Computed values

compound  system  method  remark  RA_doped − RA_clean [fΩ m²]  AR [fΩ m²]  average electron reflection coefficient [%]  Landauer conductance per unit area [×10¹⁵ S/m²]
Mg-decorated Σ13 [-111](431) symmetrical tilt boundary in fcc copper  substituting for Cu, 3.07 solute atoms per nm²  r²SCAN + Landauer transport  this method missed its lab check on pure metals' clean boundaries; may not be converged  0.001  0.142  14.1  0.9928
substitutional Cu on the Al site at the Σ7(321)[-111] symmetric tilt grain boundary in CsCl-type NiAl  3.26 solute atoms per nm²  r²SCAN + Landauer transport  this method missed its lab check on pure metals' clean boundaries; may not be converged  0.082  0.821  46.2  0.5623
Sn at the Σ3 (112)[1-10] symmetric tilt grain boundary in fcc Ir  substituting for Ir, 5.52 solute atoms per nm²  PBEsol + Landauer transport  the same calculation in r2SCAN missed its lab check on pure metals' clean boundaries; may not be converged  0.259  0.822  62.4  0.7586
C at the bcc W Σ5(001) twist boundary  interstitial, 1.99 solute atoms per nm²  LAK + Landauer transport  the same calculation in r2SCAN missed its lab check on pure metals' clean boundaries; may not be converged  -0.11  2.18  63.1  0.2887
Cu-for-Si substitution at the (111) twin boundary of MnP-structure NiSi  2.63 solute atoms per nm²  LAK + Landauer transport  the same calculation in r2SCAN missed its lab check on pure metals' clean boundaries; the solute hardly binds there; the solute's site lies off the boundary plane; may not be converged  0.070  1.69  50.7  0.2995
Ni solute at the Σ7(0001) twist GB in hcp Ru  substituting for Ru, 0.75 solute atoms per nm²  PBEsol + Landauer transport  the same calculation in r2SCAN missed its lab check on pure metals' clean boundaries; may not be converged  -0.007  0.618  50.9  0.8231
interstitial B at the Σ5 (310)[001] symmetric tilt grain boundary in θ-CuAl2  2.2 solute atoms per nm²  LAK + Landauer transport  the same calculation in r2SCAN missed its lab check on pure metals' clean boundaries; may include another fault beside the boundary; may not be converged  0.199  0.723  39.6  0.5482
symmetric Σ17 (530)[001] tilt boundary in bcc Mo with Ti atoms at the interface  substituting for Mo, 3.46 solute atoms per nm²  r²SCAN + Landauer transport  this method missed its lab check on pure metals' clean boundaries; the solute hardly binds there; the solute's site lies off the boundary plane; may not be converged  0.177  1.04  55.4  0.5344